DFT-PBEsol predicts that Sb substituting for Pb in Cs2PbCrCl6 (space group I4/m) (1 in 4) has a DOS near E_F (about ±0.4 eV) of 0.168 states/eV per atom, a near-E_F spin polarization of 97.69 %, a total spin moment per cell of 17 μB and a maximum spin magnetic moment on a single atom of 3.545 μB.

PBEsol+SOC gives Ir₃Si (space group I4/mcm, No. 140) a DOS near E_F (about ±0.4 eV) of 0.618 states/eV per atom.

DFT (r2SCAN) gives the neutral Pt vacancy (V_Pt) (5-fold site) in Pt₃TaCa₂Ge₄ (space group P4̄m2, No. 115) (supercell of 30 atoms) a DOS near E_F (about ±0.4 eV) of 0.387 states/eV per atom.

r2SCAN+D3(BJ)-ATM+SOC gives a neutral Cu-on-Pd antisite (Cu_Pd) (5-fold site) in Al₄CuPd₃La₂ (space group P4̄m2, No. 115) (supercell of 30 atoms) a DOS near E_F (about ±0.4 eV) of 0.665 states/eV per atom.

DFT (r2SCAN) gives the neutral Ir vacancy (V_Ir) in Zn₂Ir₃La (space group P6/mmm, No. 191) (supercell of 36 atoms) a DOS near E_F (about ±0.4 eV) of 0.685 states/eV per atom.

SOGGA11 predicts that the neutral Y vacancy (V_Y) (next to 3 Sc and 9 Y) in Sc₂Y₃ (space group R3̄m, No. 166) (supercell of 35 atoms) has a DOS near E_F (about ±0.4 eV) of 1.768 states/eV per atom.

r2SCAN+SOC predicts that the neutral Au vacancy (V_Au) (8-fold site) in CuAu₆ (space group P4/mmm, No. 123) (supercell of 28 atoms) has a DOS near E_F (about ±0.4 eV) of 0.279 states/eV per atom.

DFT (r2SCAN) gives a substitutional Lu impurity at the Y site (Lu_Y) (12-fold site) in Cu₄Y₃Si₄ (space group C2/m, No. 12) (substitution level 1/9) a DOS near E_F (about ±0.4 eV) of 0.222 states/eV per atom.

vdW-DF predicts that Sn substituting for Mg in MgYZn4 (space group P6/mmm) (1 in 6) has a DOS near E_F (about ±0.4 eV) of 0.442 states/eV per atom.

r2SCAN+SOC predicts that a substitutional Br impurity at the S site (Br_S) (site 2 of 3) in enargite-type Cu₃SbS₄ (substitution level 1/16) has a DOS near E_F (about ±0.4 eV) of 0.341 states/eV per atom.

DFT (r2SCAN) gives a neutral Pt-on-Cu antisite (Pt_Cu) (site 2 of 3) in Cu₅Pt₃ (space group R3̄m, No. 166) (supercell of 32 atoms) a DOS near E_F (about ±0.4 eV) of 0.435 states/eV per atom.

HSE06+D3(BJ) gives a substitutional Ge impurity at the Te site (Ge_Te) (next to 1 Ti and 2 Zr) in TiZrTe₄ (space group P2/m, No. 10) (substitution level 1/16) a DOS near E_F (about ±0.4 eV) of 0.275 states/eV per atom.

hybrid DFT (HSE06) predicts that Ge substituting for Al (next to 6 Al, 2 Cu, 2 Ti and 2 W) in Ti2WCuAl8 (space group Amm2) (1 in 24) has a DOS near E_F (about ±0.4 eV) of 0.331 states/eV per atom.

optPBE-vdW gives a neutral H interstitial defect (Hᵢ) in NiPtIr₂La₆ (space group R3, No. 146) (supercell of 30 atoms) a DOS near E_F (about ±0.4 eV) of 0.771 states/eV per atom.

DFT-PBEsol gives the neutral Ge vacancy (V_Ge) in Zn₂Rh₄MgGe (space group P4/mmm, No. 123) (supercell of 32 atoms) a DOS near E_F (about ±0.4 eV) of 0.551 states/eV per atom.

DFT-PBEsol gives a substitutional P impurity at the Se site (P_Se) in PtLa₄SeS₂ (space group P2/m, No. 10) (substitution level 1/4) a DOS near E_F (about ±0.4 eV) of 0.641 states/eV per atom.

r2SCAN+SOC gives Cu3AuLi16 (space group I4/m) a DOS near E_F (about ±0.4 eV) of 0.350 states/eV per atom and a ΔH_mix relative to AuLi₄ (I4/m) and CuLi₄ (I4/m) of 0.295 meV/atom.

r2SCAN+D3(BJ)-ATM predicts that a substitutional Cl impurity at the Br site (Cl_Br) in VBr₂I (space group Cmcm, No. 63) (substitution level 1/16) (remark: doubtful: the cells may differ in a second way, such as a distortion that only some of them made, so their differences needn't come from the stated change) has a DOS near E_F (about ±0.4 eV) of 0.337 states/eV per atom and a near-E_F spin polarization of 99.26 %.

DFT-PBEsol predicts that a substitutional Fe impurity at the Ni site (Fe_Ni) in BiNi (space group Cmcm, No. 63) (substitution level 1/12) has a DOS near E_F (about ±0.4 eV) of 0.698 states/eV per atom, a near-E_F spin polarization of -12.65 %, a total spin moment per cell of 2.533 μB and a maximum spin magnetic moment on a single atom of 2.301 μB.

HISS gives a neutral Li interstitial defect (Liᵢ) in Si₅C₃ (space group P3m1, No. 156) (supercell of 32 atoms) a DOS near E_F (about ±0.4 eV) of 0.084 states/eV per atom.

hybrid DFT (HSE06) predicts that Ta substituting for Nb (site 3 of 4) in Nb8RuAl3C4 (space group Imm2) (6.25% Ta) has a DOS near E_F (about ±0.4 eV) of 0.297 states/eV per atom.

optPBE-vdW predicts that Ir₃CoTa₄Ge₄ (space group R3m, No. 160) (remark: doubtful: the average over energy may be far from the value at the Fermi level itself, and can even change the other way) has a DOS near E_F (about ±0.4 eV) of 0.479 states/eV per atom.

v2-sregTM gives WAs4 (space group C2/c) a DOS near E_F (about ±0.4 eV) of 0.272 states/eV per atom.

DFT (LDA) gives the neutral Ag vacancy (V_Ag) in In₂AgSr (space group Cmcm, No. 63) (supercell of 32 atoms) a DOS near E_F (about ±0.4 eV) of 0.431 states/eV per atom.